DFT results

Task: estimate the hybrid DFT (HSE06) result for Ba$_{2}$Te$_{2}$Se$_{3}$S (Fmm2, #42) (remark: doubtful: the cell and its end members may not have kept one structure).
Answer: energy of mixing ΔE$_{mix}$ (reference states: BaTeSe$_{2}$ and BaTeS$_{2}$, both in space group P4mm) 6.985 meV atom⁻¹